Simulation summary

Crystal	Symmetry	Method	Elastic tensor component C45 [GPa]	Elastic tensor component C46 [GPa]	Elastic tensor component C56 [GPa]
C₇H₉CuNO₇P₂	P1̄	r2SCAN+rVV10	0.3	-3.8	5.4